Calculated properties

Crystal & Case & Functional & Remark & Result \\
\hline
monoclinic HfO2 (-111), hydroxylated to 2.3 terminal and 2.3 bridging OH per nm², with 3.1 HF adsorbed per nm² & reaction HF(g) → HF(surface, split or whole), 1.31 nm² cell & RPA@PBEsol//r²SCAN+rVV10 & not checked against measurements & mean reaction energy between zero coverage and this coverage -1.65 eV \\
amorphous In-Ga-Zn oxide (In:Ga:Zn = 4:1:1) & defect-free, quenched sample 4 & r²SCAN ΔSCF & such values missed their lab check; a learned potential made the glass & change in the mean O 1s − In 3d binding energy difference relative to crystalline In2O3 0.00 eV; shift of the average ΔBE (O 1s − Ga 2p) from its value in crystalline β-Ga2O3 -0.51 eV; change in the mean O 1s − Zn 2p binding energy difference relative to crystalline ZnO -0.53 eV \\
the gas-phase reaction Al(C2H5)2Br → Al(C2H5)(CH2)Br + CH3 & - & optB88-vdW//PBE0-D3(BJ) & not checked against measurements & molar reaction enthalpy at 298 K 333.7 kJ mol⁻¹ \\
Mg and Ti co-doped wurtzite AlN (16.7% and 16.7% of cation sites, respectively) & stress-free, one quasi-random Al32Mg8Ti8N48 cell & hybrid DFT (HSE06) & - & static dielectric constant in the c-plane, strain-clamped 9.21; clamped static relative permittivity along the c axis 11.55 \\